First-principles data

Formula	System	Method	C-O bond length in the transition state (breaking bond) [Å]	Rigid-slab imaginary frequency at the first-order saddle point, given as a positive number [cm^-1]	net atomic Bader charges summed over the adsorbate in the transition state [e]	ZPE correction to E_a,fwd [eV]
CH3NC(CH3)(O)NCH3_ads → Me-amd_ads + O_ads on the (0001) face of Ru	Me-amd: N,N'-dimethylacetamidinate	rev-vdW-DF2	1.61	201	-1.08	-0.03